Simulation summary

- amorphous InGaZnO4 (cooled at 270 K/ps), O atom (of a hydroxyl; neighbours Ga at 1.89 Å (which has 4 O), Zn at 2.00 Å (4 O), In at 2.48 Å (6 O); H at 1.017 Å; 1.02 Å from the defect) at interstitial H (charge +1; as a hydroxyl; nearest metals Zn at 2.4 Å, In at 2.6 Å, Ga at 2.6 Å, In at 2.8 Å and In at 2.9 Å): r2SCAN ΔSCF (remark: a learned potential made the glass; without the cell's charged background, about 0.2 eV higher per unit of positive charge) ΔEB(O 1s) with respect to the pristine-film O average 1.35 eV